Calculated properties

Within transition-state theory on optB88-vdW//r²SCAN+rVV10, the reaction [C3H8Si]H* + RuO4 → [C3H8Si]ORuO2(OH)* at a full inhibitor layer of (dimethylamino)trimethylsilane (bound by SiMe3(NMe2) + H* → SiC3H9* + C2H7N; 2.8 per nm²) on amorphous SiO2 with 4.1 OH per nm² (1.45 nm² cell, gas at 10 Pa) (remark: not checked against measurements; an unconfirmed saddle; one patch of a glass that a learned potential made; the slab has a lower form; with estimated vibrations) is found to have an activation energy for reaction out of the adsorbed state from the Arrhenius equation at 250 °C of 1.10 eV, a log10 of the forward rate constant from the adsorbed state (s⁻¹) at 250 °C of 1.3, a log10 of the rate constant of the reverse reaction in s⁻¹ at 250 °C of 0.3 and a log10(r_fwd / s⁻¹) per site at 250 °C, reverse reaction neglected of -6.8. The reaction O-H* + HfCl4 → O-HfCl3* + HCl at a full inhibitor layer of ethanol (bound by EtOH + OH* → C2H5O* + H2O; 4.1 per nm²), less one molecule per cell, on amorphous TiO2 with 4.1 OH per nm² (1.46 nm² cell, gas at 10 Pa) was studied in transition-state theory on r²SCAN+rVV10 (remark: not checked against measurements; from a constrained structure, not a true saddle; one patch of a glass that a learned potential made; the products lie above the transition state; with estimated vibrations), where its activation energy for reaction out of the adsorbed state from the Arrhenius equation at 250 °C equals 0.93 eV, its log₁₀ of the Arrhenius prefactor for the surface reaction starting from the adsorbed state, in s⁻¹, at 250 °C equals 13.1, its log10 of the forward rate constant from the adsorbed state (s⁻¹) at 250 °C equals 4.1 and its log10 of the reaction probability per impingement at T = 250 °C equals 0.0. Within transition-state theory on HSE06-D3(BJ)//r²SCAN+rVV10, the reaction N-H* + Ru(cymene)(chd) → N-Ru(cymene)(chd·H)* (Ru(cymene)(chd) = (1,3-cyclohexadiene)(p-cymene)ruthenium) on NH₂/NH-terminated amorphous Si₃N₄ (4.3 NH₂/nm², 4.3 NH/nm²) (supercell area 1.16 nm², p_gas = 10 Pa) (remark: r2SCAN+rVV10 missed its lab check on sticking probabilities; a lower path may exist; crowded by its periodic images; its edge-sharing tetrahedra may be unusually reactive; one patch of a glass that a learned potential made; the slab has a lower form) is found to have an activation energy for reaction out of the adsorbed state from the Arrhenius equation at 250 °C of 1.70 eV, a log10 of the forward rate constant from the adsorbed state (s⁻¹) at 250 °C of -2.7, a log10 of the rate constant of the reverse reaction in s⁻¹ at 250 °C of 6.4 and a log10(r_fwd / s⁻¹) per site at 250 °C, reverse reaction neglected of -6.8. The reaction O-H* + Si(nPr)Cl3 → O-Si(nPr)Cl2* + HCl (Si(nPr)Cl3 = trichloro(propyl)silane) on a-Al₂O₃ (7.2 OH/nm²) (supercell area 1.11 nm², p_gas = 10 Pa) was studied in transition-state theory on rev-vdW-DF2//r²SCAN+rVV10 (remark: this method missed its lab check on sticking probabilities; includes a surface proton's move; one patch of a glass that a learned potential made; other bonds change too; the slab has a lower form), where its activation energy for reaction out of the adsorbed state from the Arrhenius equation at 250 °C equals 0.07 eV and its log10 of the forward rate constant from the adsorbed state (s⁻¹) at 250 °C equals 11.8. The reaction BuCCH → C6H9* + H* (by C-H scission; BuCCH = 1-hexyne) on bare Mo(110) (1.12 nm² cell, gas at 10 Pa) was studied in transition-state theory on r²SCAN+rVV10 (remark: this method missed its lab check on sticking probabilities), where its activation energy for reaction out of the adsorbed state from the Arrhenius equation at 250 °C equals 0.99 eV, its log₁₀ of the Arrhenius prefactor for the surface reaction starting from the adsorbed state, in s⁻¹, at 250 °C equals 13.4, its log10 of the forward rate constant from the adsorbed state (s⁻¹) at 250 °C equals 3.9, its log10 of the rate constant of the reverse reaction in s⁻¹ at 250 °C equals 2.3 and its log10 of the reaction probability per impingement at T = 250 °C equals 0.0. Within transition-state theory on rev-vdW-DF2//r²SCAN+rVV10, the reaction HfCp2Me2 → Hf(C5H5)2Me* + Me* (HfCp2Me2 = bis(cyclopentadienyl)dimethylhafnium) at a full inhibitor layer of trimethoxy(propyl)silane (bound by Si(nPr)(OMe)3 → SiC5H13O2* + CH2O* + ½ H2; 2.0 per nm²), less one molecule per cell, on bare W(110) slab (supercell area 1.48 nm², p_gas = 10 Pa) (remark: not checked against measurements; from a constrained structure, not a true saddle; the reference layer relaxed to a lower form; the true top may be higher; with estimated vibrations) is found to have an activation energy for reaction out of the adsorbed state from the Arrhenius equation at 250 °C of 1.46 eV, a log10 of the forward rate constant from the adsorbed state (s⁻¹) at 250 °C of -0.9, a log10 of the rate constant of the reverse reaction in s⁻¹ at 250 °C of 6.5 and a log10(r_fwd / s⁻¹) per site at 250 °C, reverse reaction neglected of -1.3. The reaction Ru(tmm)(CO)3 → Ru(tmm)(CO)2* + CO (Ru(tmm)(CO)3 = tricarbonyl(trimethylenemethane)ruthenium) at a full inhibitor layer of bis(dimethylamino)dimethylsilane (bound by SiMe2(NMe2)2 + H* → SiC4H12N* + C2H7N; 2.3 per nm²), less one molecule per cell, on hydroxylated monoclinic ZrO₂(-111) facet bearing 4.5 bridging OH groups per square nanometer (supercell area 1.33 nm², p_gas = 10 Pa) was studied in transition-state theory on HSE06-D3(BJ)//r²SCAN+rVV10 (remark: not checked against measurements; an unconfirmed saddle; with estimated vibrations), where its activation energy for reaction out of the adsorbed state from the Arrhenius equation at 250 °C equals 1.66 eV, its log10 of the forward rate constant from the adsorbed state (s⁻¹) at 250 °C equals -2.9, its log10 of the rate constant of the reverse reaction in s⁻¹ at 250 °C equals 8.1 and its log10 of the reaction probability per impingement at T = 250 °C equals -10.4. Within transition-state theory on optB88-vdW//r²SCAN+rVV10, the reaction C5HF6O2* + H2O → Hhfac + OH* at a full inhibitor layer of hexafluoroacetylacetone (enol) (bound by Hhfac → C5HO2F6* + ½ H2; 2.7 per nm²) on bare Cu(111) (1.48 nm² cell, gas at 10 Pa) (remark: r2SCAN+rVV10 missed its lab check on layers' densities and losses; includes a rearrangement of the surface) is found to have an activation energy for reaction out of the adsorbed state from the Arrhenius equation at 250 °C of 0.92 eV and a log10 of the forward rate constant from the adsorbed state (s⁻¹) at 250 °C of 3.0. The reaction [C5H7O2]* + Mo(PhEt)2 → [C5H7O2]Mo(PhEt)* + PhEt (Mo(PhEt)2 = bis(ethylbenzene)molybdenum) at a full inhibitor layer of acetylacetone (enol) (bound by Hacac → C5H7O2* + ½ H2; 3.4 per nm²) on bare TiN(100) (1.78 nm² cell, gas at 10 Pa) was studied in transition-state theory on r²SCAN+rVV10 (remark: not checked against measurements; a higher saddle may lie on the way; from a constrained structure, not a true saddle; with estimated vibrations), where its activation energy for reaction out of the adsorbed state from the Arrhenius equation at 250 °C equals 4.18 eV, its log₁₀ of the Arrhenius prefactor for the surface reaction starting from the adsorbed state, in s⁻¹, at 250 °C equals 12.8, its log10 of the forward rate constant from the adsorbed state (s⁻¹) at 250 °C equals -27.4 and its log10 of the reaction probability per impingement at T = 250 °C equals -40.5. The reaction RuCp2 → C10H9Ru* + H* (by C-H scission, and then H2O leaves to the gas, taking the surface's OH with it; RuCp2 = bis(cyclopentadienyl)ruthenium) on wurtzite CoO(0001) with 5.7 bridging OH per nm² (a model of native cobalt oxide) (supercell area 1.40 nm², p_gas = 10 Pa) was studied in transition-state theory on HSE06-D3(BJ)//r²SCAN+rVV10 (remark: r2SCAN+rVV10 missed its lab check on sticking probabilities; a higher saddle may lie on the way; an unconfirmed saddle; from a constrained structure, not a true saddle), where its activation energy for reaction out of the adsorbed state from the Arrhenius equation at 250 °C equals 0.72 eV, its log10 of the forward rate constant from the adsorbed state (s⁻¹) at 250 °C equals 5.7, its log10 of the rate constant of the reverse reaction in s⁻¹ at 250 °C equals 8.6 and its log10 of the reaction probability per impingement at T = 250 °C equals -6.0. The reaction O-H* + Hf(NMe2)4 → O-Hf(NMe2)3* + HNMe2 (Hf(NMe2)4 = tetrakis(dimethylamido)hafnium) at a full inhibitor layer of aniline (bound by aniline + OH* → C6H6N* + H2O; 2.7 per nm²) on amorphous MoO₃, OH coverage 4.1 nm⁻² (native MoOx model) (supercell area 1.46 nm², p_gas = 10 Pa) was studied in transition-state theory on rev-vdW-DF2//r²SCAN+rVV10 (remark: not checked against measurements; a structure isn't fully relaxed; from a constrained structure, not a true saddle; its electronic state is in doubt; one patch of a glass that a learned potential made; with estimated vibrations), where its activation energy for reaction out of the adsorbed state from the Arrhenius equation at 250 °C equals 1.23 eV, its log10 of the forward rate constant from the adsorbed state (s⁻¹) at 250 °C equals 1.2, its log10 of the rate constant of the reverse reaction in s⁻¹ at 250 °C equals -8.1 and its log10 of the reaction probability per impingement at T = 250 °C equals -6.0. The reaction Hf(NMe2)4 → C8H23HfN4* + H* (by C-H scission; Hf(NMe2)4 = tetrakis(dimethylamido)hafnium) at a full inhibitor layer of HCOOH (bound by HCOOH → CHO2* + ½ H2; 7.6 per nm²) on bare Ru(0001) slab (supercell area 1.57 nm², p_gas = 10 Pa) was studied in transition-state theory on rev-vdW-DF2//r²SCAN+rVV10 (remark: not checked against measurements; the inhibitors move aside, over an unknown barrier; with estimated vibrations), where its activation energy for reaction out of the adsorbed state from the Arrhenius equation at 250 °C equals 0.97 eV, its log10 of the forward rate constant from the adsorbed state (s⁻¹) at 250 °C equals -0.8, its log10 of the rate constant of the reverse reaction in s⁻¹ at 250 °C equals 4.8 and its log10 of the reaction probability per impingement at T = 250 °C equals -13.3. The reaction O-H* + HfCl4 → O-HfCl3* + HCl at a full inhibitor layer of acetic acid (bound by AcOH + OH* → C2H3O2* + H2O; 3.4 per nm²) on amorphous WO3 with 4.1 OH per nm² (a model of tungsten's native oxide) (1.46 nm² cell, gas at 10 Pa) was studied in transition-state theory on rev-vdW-DF2//r²SCAN+rVV10 (remark: not checked against measurements; from a constrained structure, not a true saddle; one patch of a glass that a learned potential made; with estimated vibrations), where its activation energy for reaction out of the adsorbed state from the Arrhenius equation at 250 °C equals 1.58 eV, its log10 of the forward rate constant from the adsorbed state (s⁻¹) at 250 °C equals -1.6, its log10 of the rate constant of the reverse reaction in s⁻¹ at 250 °C equals 3.5 and its log10 of the reaction probability per impingement at T = 250 °C equals -9.4. The reaction Si-H* + GeCl4 → Si-Cl* + GeHCl3 on H/Si(100)-(2×1) at one H per dimer atom (supercell area 1.18 nm², p_gas = 10 Pa) was studied in transition-state theory on r²SCAN+rVV10 (remark: this method missed its lab check on sticking probabilities), where its activation energy for reaction out of the adsorbed state from the Arrhenius equation at 250 °C equals 1.34 eV, its log₁₀ of the Arrhenius prefactor for the surface reaction starting from the adsorbed state, in s⁻¹, at 250 °C equals 12.5, its log10 of the forward rate constant from the adsorbed state (s⁻¹) at 250 °C equals -0.5, its log10 of the rate constant of the reverse reaction in s⁻¹ at 250 °C equals -4.0 and its log10 of the reaction probability per impingement at T = 250 °C equals -14.2. The reaction O-H* + Hf(MeCp)2Me(OMe) → O-Hf(MeCp)2Me* + MeOH (Hf(MeCp)2Me(OMe) = methoxo(methyl)bis(methylcyclopentadienyl)hafnium) on amorphous HfO2 with 6.7 OH per nm² (1.19 nm² cell, gas at 10 Pa) was studied in transition-state theory on HSE06-D3(BJ)//r²SCAN+rVV10 (remark: r2SCAN+rVV10 missed its lab check on sticking probabilities; a lower path may exist; one patch of a glass that a learned potential made), where its activation energy for reaction out of the adsorbed state from the Arrhenius equation at 250 °C equals 1.03 eV, its log10 of the forward rate constant from the adsorbed state (s⁻¹) at 250 °C equals 1.5, its log10 of the rate constant of the reverse reaction in s⁻¹ at 250 °C equals 9.9 and its log10 of the reaction probability per impingement at T = 250 °C equals -1.0. The reaction N-H* + BCl3 → N-BCl2* + HCl on amorphous Si2N2O with 1.7 NH2, 3.4 OH and 3.4 NH per nm² (1.18 nm² cell, gas at 10 Pa) was studied in transition-state theory on ωB97M-V//r²SCAN+rVV10 (remark: r2SCAN+rVV10 missed its lab check on sticking probabilities; includes a surface proton's move; its edge-sharing tetrahedra may be unusually reactive; one patch of a glass that a learned potential made; the slab has a lower form; with estimated vibrations), where its activation energy for reaction out of the adsorbed state from the Arrhenius equation at 250 °C equals 0.72 eV and its log10 of the forward rate constant from the adsorbed state (s⁻¹) at 250 °C equals 6.3. The reaction OH* + BuSH → SBu* + H2O (BuSH = butanethiol) on amorphous InGaZnO4 with 6.9 OH per nm² (1.16 nm² cell, gas at 10 Pa) was studied in transition-state theory on r²SCAN+rVV10 (remark: this method missed its lab check on sticking probabilities; one patch of a glass that a learned potential made; the slab has a lower form), where its activation energy for reaction out of the adsorbed state from the Arrhenius equation at 250 °C equals 0.21 eV, its log₁₀ of the Arrhenius prefactor for the surface reaction starting from the adsorbed state, in s⁻¹, at 250 °C equals 12.6, its log10 of the forward rate constant from the adsorbed state (s⁻¹) at 250 °C equals 10.6 and its log10 of the reaction probability per impingement at T = 250 °C equals -0.1.